GaAs(110) fully covered with Ga-OH and As-H groups (one OH per top Ga, one H per top As), Hf atom (in Cl3Hf; bonded to 3 Cl, and to 2 O of the surface) of the adsorbed product of the step O-H* + HfCl4 → O-HfCl3* + HCl, 0.74 nm⁻² coverage by PBEsol ΔSCF on r²SCAN+rVV10 geometries (remark: not checked against measurements; the surface is metastable, as it has a lower form; the product may have lower forms; less sure for a transition metal in a compound) → Hf 4f7/2 binding energy shift relative to Hf bonded to 4 Cl in gas-phase HfCl4 -2.93 eV
gas-phase dissociative electron attachment e⁻ + GeMe3(SiH3) → GeMe2(SiH3)⁻ + CH3 by PBE0-D3(BJ)//ωB97X-D3(BJ) (remark: not checked against measurements) → thermochemical threshold at 0 K 1.66 eV
monoclinic (P21/c) HfO2 with Mo on 6.25% of the cation sites and compensating vacancies on 3.12% of the cation sites, stress-free, one quasi-random Hf29Mo2O64 cell by HSE06 (remark: not checked against measurements) → calculated band gap (counting any defect levels) 3.24 eV
a-Al2O3 with an OH site density of 7.2 sites/nm², reaction O-H* + SiMe3(NMe2) → O-SiMe3* + HNMe2 (SiMe3(NMe2) = (dimethylamino)trimethylsilane), 1.11 nm² periodic slab model by HSE06-D3(BJ)//r²SCAN+rVV10 (remark: r2SCAN+rVV10 missed its lab check on barriers; a higher saddle may lie on the way; one patch of a glass that a learned potential made; the saddle may be that of another motion; the slab has a lower form) → energy barrier with respect to the adsorbed state 0.78 eV, E_TS relative to the separated reactants -0.37 eV
W (Im-3m), Na dissolved by PBEsol on r²SCAN geometries (remark: the same calculation in r2SCAN missed its lab check on differences between solutes) → activation energy for vacancy-mediated diffusion at equilibrium, referenced to the most stable site 4.89 eV
LaPtGe (I41md), geometry optimized at the r²SCAN level by r²SCAN+SOC + Boltzmann transport with a constant mean free path (remark: the same calculation in r2SCAN missed its lab check) → low-field Hall coefficient R_0 for H ∥ a at T = 295 K 2.60 ×10⁻¹⁰ m³/C, ordinary Hall coefficient R_0 in the low-field limit (T = 295 K, H ∥ c, negative for electrons) -0.563 ×10⁻¹⁰ m³/C, ordinary Hall coefficient R_0 in the weak-field limit at 295 K, averaged over directions (negative for electron-like carriers) 1.54 ×10⁻¹⁰ m³/C
amorphous Si3N4 film surface with NH2 and NH site densities of 4.3 and 4.3 nm⁻², respectively, reaction CF3COOH → O2CCF3* + H* (opening one of the surface's Si-N bonds), A = 1.16 nm², P = 10 Pa by transition-state theory on rev-vdW-DF2//r²SCAN+rVV10 (remark: this method missed its lab check on sticking probabilities; its edge-sharing tetrahedra may be unusually reactive; one patch of a glass that a learned potential made; the product can fall back, so it assumes a further step that takes 1 s; the slab has a lower form; with estimated vibrations) → log10 of the site-normalised net rate (s⁻¹) at 150 °C, parallel reactions not considered 1.6, log10 of the site-normalised net rate (s⁻¹) at 250 °C, parallel reactions not considered -1.3, log10 of the site-normalised net rate (s⁻¹) at 350 °C, parallel reactions not considered -3.3, log10 of the site-normalised net rate (s⁻¹) at 450 °C, parallel reactions not considered -4.7
antipolar o-ZrO2 (210) film (Pbca, freestanding, 3 cation layers thick), orientation given in the axes of a 10.1 × 5.3 × 5.1 Å cell, both faces clean by LDA on r²SCAN+rVV10 geometries (remark: not checked against measurements) → bulk energy of the parent phase with respect to monoclinic P21/c bulk 26.4 meV per cation
a-GaZnO (Ga:Zn = 1:2), O atom (neighbours Ga at 1.84 Å (which has 4 O), Ga at 1.84 Å (4 O), Zn at 1.96 Å (4 O)), non-defective cell, melt-quench realization 1 by r²SCAN ΔSCF (remark: not checked against measurements; a learned potential made the glass) → ΔBE(O 1s) relative to the O mean in the defect-free film 0.21 eV
Σ11 (113)[1-10] symmetric tilt grain boundary in rock-salt ZrN by PBEsol (remark: not checked against measurements) → work of separation into two free surfaces 2.56 J m-2
CH4 adsorbate on Pt(111) by rev-vdW-DF2 → adsorbate C–H bond length 1.10 angstrom
Cp(ads) → cyclo[CCHCHCHCH](ads) + H(ads) on the Co(0001) surface by RPBE//rev-vdW-DF2 → activation energy from the adsorbed reactant 1.21 eV
the aqueous cleavage of the Si-O bond of Si(CH3)3-OSiH3 (a cluster model of a low-k organosilicate) by water (helped by H2PO4⁻), 3 further explicit waters, etchant at 1 mol/L, direct path with no adduct by PBE0-D3(BJ)/SMD//B3LYP-D4 (remark: this method missed its lab check) → Gibbs free energy of the reactant complex relative to the separated reactants at 25 °C 16.2 kJ mol⁻¹, Gibbs energy at 25 °C of the activated complex (forming Si···O, breaking Si···O, transfer of 4 H) minus that of the isolated reactants 131.1 kJ mol⁻¹, Gibbs free energy change from the separated reactants to the product complex at 25 °C 24.5 kJ mol⁻¹
HfSiO4 (I41/amd), Ga on Hf's site by r2SCAN → QTAIM charge of the Ga atom with the defect in the +1 charge state 2.09 e, QTAIM charge of the Ga atom with the defect in the -1 charge state 2.09 e, QTAIM charge of the Ga atom with the defect in the -2 charge state 1.52 e, QTAIM charge of the Ga atom with the defect in the -3 charge state 0.91 e
dissociation of SiH2F2 into SiHF2 and H in the gas phase by B2GP-PLYP-D3(BJ)//ωB97X-D3(BJ) (remark: not checked against measurements) → bond strength (BDE, 0 K) 4.00 eV
unmodified HfO2(-111) in the monoclinic phase, ordered monolayer of the sulfonic acid C10H5F17O3S (R-SO3H → RSO3* + H*, R = 1H,1H,2H,2H-perfluorodecyl, H* on a surface anion), areal density 3.44 nm⁻², 3-molecule supercell by rev-vdW-DF2 (remark: not checked against measurements) → energy change per molecule on reaction of the gas with the uncoated surface (negative if energy is released) -3.40 eV, areal reaction energy ΔE/A (uncoated surface and gas as reference, ΔE < 0 favorable) -11.7 eV/nm²